formula	space group	method	remark	result
C7H9AuCl2N	C2/m	r2SCAN+rVV10	-	electron effective mass for density of states calculations 8.0 m_e; conduction band effective density of states Nc at 300 K 5.7e+20 cm^-3; CB1–CB2 separation 1.83 eV; mh* 1.7 m_e; valence band DOS mass 3.1 m_e; valence-band effective DOS at 300 K 1.4e+20 cm^-3
Ti6RuSi2	P-62m	r2SCAN meta-GGA	metallic, and in good metals electrons carry most of the heat	Pugh ratio (K/G) 2.00; speed of sound (longitudinal) 6.79 km s⁻¹; transverse sound velocity 3.72 km s⁻¹; mean sound velocity vm 4.15 km s⁻¹; Debye temperature θD 494 K; minimum phonon thermal conductivity 1.3 W/(m·K)